AlN, Ca–Zr complex (Ca_Al–Zr_Al), in its lowest form at each charge
functional: DD-r2SCAN
remark: not checked against measurements
algebraically smallest eigenvalue of Pij, the elastic dipole tensor, in the +1 charge state with EF at the valence-band edge (positive if the crystal expands): 25.3 eV
middle principal elastic dipole moment at charge +1, Fermi level at VBM (sign convention: positive expands the crystal): 27.5 eV
largest principal value of the elastic dipole tensor in charge state +1 with the Fermi level at the VBM (positive for lattice expansion): 30.6 eV